r²SCAN run on Au1 La1 Sb2 (P4/nmm), element: Au finished: avg. screening shift (Au 4f7/2) = 0.19 eV
r²SCAN run on Ac1 Au1 Sb2 (P4/nmm), element: Au finished: avg. screening shift (Au 4f7/2) = 0.18 eV
r²SCAN run on Au3 Ba1 (P6/mmm), element: Au finished: avg. screening shift (Au 4f7/2) = 0.15 eV
r²SCAN run on ε-Au3In, element: Au finished: avg. screening shift (Au 4f7/2) = 0.08 eV